* shorted capacitor of monoclinic (P21/c) HfO2 (001) between Ti-ended TiN(111) electrodes, 8 cation planes thick, clamped to the polar phase's lattice, twofold axis a along the polar phase's long axis, rock-salt TiN strained to fit the film, abrupt single-domain model: PBEsol with a finer k-mesh on r²SCAN+rVV10 geometries (remark: not checked against measurements) energy relative to the same capacitor with a polar film -14 meV per formula unit
* buckled-dimer p(2×2) phase of the clean (100) face of silicon, SiCl4 adsorbed, 1.18 nm² cell: transition-state theory on HSE06-D3(BJ)//r²SCAN+rVV10 (remark: not checked against measurements) Arrhenius activation energy of molecular desorption (250 °C) 0.51 eV, log10 of the rate constant of molecular desorption in s⁻¹ (150 °C) 9.4, log10 of the rate constant of molecular desorption in s⁻¹ (250 °C) 10.6, log10 of the rate constant of molecular desorption in s⁻¹ (350 °C) 11.4, log10 of the rate constant of molecular desorption in s⁻¹ (450 °C) 11.9
* gas-phase dissociative ionization e⁻ + Ti(NCO)(OMe)3 → Ti(OMe)3⁺ + NCO + 2 e⁻: B2GP-PLYP-D3(BJ)//ωB97X-D3(BJ) (remark: not checked against measurements) thermochemical threshold energy at 0 K 11.05 eV
* gaseous LaPh3: PBE0-D3(BJ) La-C distance (centre to ligand) 2.440 Å, intrinsic atomic orbital charge on the central La 1.08 e, Bader charge on the central La 1.92 e
* hydroxylated monoclinic HfO2(-111), with 2.3 terminal OH and 2.3 bridging OH per nm², surface Hf atom (bonded to 6 O, and to F of the adsorbate; 1.5 Å below the adsorbate-free surface's top heavy atom; one of 3 alike) beside the adsorbed product of the step O-H* + MoF6 → O-MoF5* + HF, coverage 0.76 per nm²: r²SCAN on r²SCAN+rVV10 geometries (remark: the product may have lower forms) Bader charge of Hf (ground state) 2.68 e, Bader charge of Hf (with the core hole, counting its charge) 2.84 e, range of the initial-state Hf 4f7/2 shifts over the like atoms (highest less lowest) 0.29 eV
* adsorbed HI + adsorbed Br → adsorbed HBr + adsorbed I over Mo(110): r²SCAN+rVV10//rev-vdW-DF2 (remark: the same calculation in rev-vdW-DF2 missed its lab check) activation barrier from the separately adsorbed reactants 0.21 eV
* aqueous cleavage of the Si-O bond of SiF2-O in the ring SiF2O(SiH2O)4 (a cluster model of SiO2) by water (helped by H3PO4), 3 further explicit waters, etchant at 1 mol/L, associative path: LC-ωPBE-D3(BJ)/SMD//B3LYP-D4 (remark: this method missed its lab check) Gibbs energy barrier at 25 °C (largest rise from the reactants or any minimum reached first) 57.8 kJ/mol, log10 of the Eyring rate per bond in s⁻¹ (25 °C, 1 mol/L of etchant) 2.7
* t-ZrO2:In (P42/nmc) with 6.25% In on the cation sublattice and 1.56% charge-compensating V_O on the O sublattice, clamped to the polar phase's (111) plane at 0% biaxial strain, in its own lowest orientation, one quasi-random Zr30In2O63 cell: LDA (remark: not checked against measurements) mean optical permittivity 5.53
* amorphous In-Ga-Zn-O (In:Ga:Zn = 2:1:1), O atom (bonded to 1 In and 2 Ga at 1.86 to 2.12 Å), defect-free, quenched sample 2: r2SCAN (remark: such values missed their lab check; a learned potential made the glass) quadrupole coupling C_Q of ¹⁷O 5.70 MHz, field-gradient asymmetry η 0.22
* CHNH2 adsorbed on the (110) facet of Mo3Si with Si as the terminating layer: optB88-vdW//rev-vdW-DF2 (remark: the same calculation in rev-vdW-DF2 missed its lab check) formation energy (against CH4(g), NH3(g) and H2(g)) 0.82 eV
* organosilicate glass (SiCOH) with one methyl group to three Si (modelled as Si30C10O55H30), reaction Si-O + H2 → Si-H + H-O of one molecule with one Si-O bond, at one 1.62 Å bond picked for a low transition state, with the attacked Si bonded to 4 O, and the leaving O to 2 Si at an angle of 122° to the bond, in the product: r²SCAN+rVV10 (remark: the glass is a bond-switching model) Bader charge of the attacked Si 3.11 e, Bader charge of the leaving O -1.47 e, Bader charge of the molecule's attacking H -0.65 e, Bader charge of the transferred H 0.65 e
* isolated neutral Li–Ta diatomic system, lowest electronic state found, spin-unrestricted: scalar-relativistic PBE0 (remark: unlike r2SCAN's) net number of unpaired spins (0.4 Å apart) 0.00, net number of unpaired spins (1.6 Å apart) 0.00